Calculated properties

| crystal | symmetry | method | remark | formation energy referenced to the P2/m phases of Sc₄InAl₃N₈ and Sc₄InGa₃N₈ [meV/atom] |
|---|---|---|---|---|
| GaAl₂InSc₄N₈ | #10 | r²SCAN0 | doubtful: it includes the strain energy of another functional's geometry | 0.304 |